DFT results

Task: estimate the r²SCAN ΔSCF result for magnesium substituting for gallium complexed with germanium substituting for gallium in monoclinic gallium(III) oxide (charge 0, on the Ga site with 4 O at 1.84 to 1.87 Å and the Ga site with 6 O at 1.94 to 2.07 Å, atom: Ge with 4 O at 1.74 to 1.79 Å, part of the defect) (remark: such values missed their lab check).
Answer: Ge 2p XPS chemical shift vs. Ge on the Ga site (q = +1) -0.43 eV, initial-state term of ΔEB(Ge 2p) (reference: Ge on the Ga site, defect charge +1) -0.45 eV and core-hole screening contribution to the Ge 2p binding-energy shift with respect to substitutional Ge_Ga with charge +1 0.02 eV